HSE06 hybrid DFT predicts that KNaGdTaO5 [P4/nmm] (remark: doubtful: it includes the strain energy of another functional's geometry) has an E$_{f}$ of -2.81 eV/atom.
SevenNet-l3i5+D3(BJ) (machine-learned potential) predicts that ZnPS3 [R-3] has an E$_{f}$ of -0.52 eV/atom.
PET-OMat-S (machine-learned potential) gives monoclinic AlAu$_{3}$Ag$_{4}$Cu [Cm] an E$_{f}$ of -0.11 eV/atom.
DFT (PBEsol) predicts that tetragonal ZnPd$_{4}$Ti$_{4}$ [I4/mmm] has an E$_{f}$ of -0.49 eV/atom.
r²SCAN+D3(BJ) gives orthorhombic SnAg$_{2}$STe$_{2}$ [Cmc2$_{1}$] (remark: doubtful: it includes the strain energy of another functional's geometry) an E$_{f}$ of -0.18 eV/atom.
r2SCAN meta-GGA predicts that Au6Cu3Ga2 [P-1] has an E$_{f}$ of -0.08 eV/atom.
BEEF-vdW predicts that Nb2CrFe3 [P63/mmc] (remark: doubtful: it includes the strain energy of another functional's geometry) has an E$_{f}$ of -0.06 eV/atom.
HSE06 hybrid DFT predicts that monoclinic CuAu$_{4}$Pd$_{3}$ [C2/m] (remark: doubtful: it includes the strain energy of another functional's geometry) has an E$_{f}$ of -0.15 eV/atom.
r2SCAN meta-GGA predicts that tetragonal Pt$_{4}$CaGe$_{2}$ [P4$_{2}$/mnm] has an E$_{f}$ of -0.73 eV/atom.
SevenNet-0 (machine-learned potential) predicts that monoclinic CoIr$_{3}$Ru [C2/m] has an E$_{f}$ of 0.02 eV/atom.
DFT (PBEsol) gives monoclinic Cu$_{2}$Cr$_{2}$SbS$_{6}$ [C2/m] an E$_{f}$ of -0.40 eV/atom.
DFT (PBEsol) predicts that trigonal Ta$_{4}$Sr$_{4}$BaO$_{15}$ [P3m1] has an E$_{f}$ of -3.14 eV/atom.